second transition state for Hf–O bond cleavage in Hf(OH)₃-OHf(OH)₃ (HfO₂ cluster model) by HF in aqueous solution, 6 further explicit waters, etchant at 1 mol/L, a path on which the metal first binds the new group; at this point: Hf-O breaks
functional: ωB97M-V/SMD//B3LYP-D4
Hf-O Wiberg bond order (bond to the leaving group): 0.10
intrinsic atomic orbital charge on the central Hf: 1.76 e
intrinsic atomic orbital charge on the leaving O: -0.85 e

third transition state for cleavage of the Hf–O bond in the HfO₂ cluster model Hf(OH)₃-OHf(OH)₃ by HF₂⁻ in aqueous solution, 6 further explicit waters, etchant at 1 mol/L, a path on which the metal first binds the new group; at this point: Hf-O breaks
functional: ωB97M-V/SMD//B3LYP-D4
Hf-O Wiberg bond order (bond to the leaving group): 0.09
intrinsic atomic orbital charge on the central Hf: 1.79 e
intrinsic atomic orbital charge on the leaving O: -0.84 e